| Crystal | Case | Method | Remark | Result |
|---|---|---|---|---|
| interstitial O at the interfaces of SiO2 with both polar surfaces of 4H-SiC | 3.1 Å into the amorphous SiO2 from interface 1, the Si face, (0001), of 4H-SiC against SiO2, bonded to 1 O + 1 Si at charge 0, bonded to 2 Si at charge -2 | HSE06 hybrid DFT | one site in one model | net spin moment (charge state -1) 1 μB; length of the O atom's shortest bond, to Si (charge state -1) 1.778 Å; intrinsic atomic orbital (IAO) charge of the O atom (charge state -1) -0.68 e; largest Hirshfeld spin of one atom, on O (charge state -1) 0.54 μB |
| interstitial hydrogen near the interface between GeO2 and Ge(111) | site in a-GeO2 at 2.2 Å from interface no. 1, coordinated by 1 O in the +1 state and by 1 O in the -1 state | HSE06 hybrid DFT | one site in one model; the H stays a proton, with its electrons on the stack's own atoms | net spin moment (charge state -1) 0.00 μB; length of the H atom's shortest bond, to O (charge state -1) 0.968 Å; intrinsic atomic orbital (IAO) charge of the H atom (charge state -1) 0.40 e |
| near-interface N_O in an a-HfO2/a-SiO2 stack | 3-coordinated site (all Hf) in amorphous HfO2, 1.3 Å away from interface 1 | HSE06 hybrid DFT | one site in one model | net spin moment (charge state -1) 0.00 μB; length of the N atom's shortest bond, to Hf (charge state -1) 2.008 Å; intrinsic atomic orbital (IAO) charge of the N atom (charge state -1) -0.90 e |
| one O2 molecule on a free-standing h-BN monolayer with a four-atom, N-centred triangular pore, each of the 6 pore-edge atoms saturated by one H | at its physisorption site | HSE06-D3(BJ) on r²SCAN+rVV10 geometries | - | net spin moment 2 μB; calculated gap between the filled and empty levels at Γ (in a periodic sheet of 74 atoms) 2.55 eV |